Computed values

Task: estimate the r2SCAN+rVV10 result for chalcopyrite MgSnAs2 [I-42d].
Answer: minimum site-exchange energy of two unlike atoms 0.79 eV

Task: estimate the DFT-r2SCAN result for Mn3FeGe2 [Amm2] (elements: metals).
Answer: minimum site-exchange energy of two unlike atoms -0.03 eV

Q: What does DFT-r2SCAN give for Ir7Ga [Fm-3m]?
A: The minimum site-exchange energy of two unlike atoms is 0.30 eV.

Task: estimate the DFT-r2SCAN result for ZrPdSn [F-43m] (remark: another defect is cheaper).
Answer: minimum site-exchange energy of two unlike atoms 4.70 eV